First-principles data

With HSE06, we obtain for In4Ga2As3Sb3 (Pm, monoclinic) a density of states within about 0.4 eV of the Fermi level of 0.039 states/eV per atom.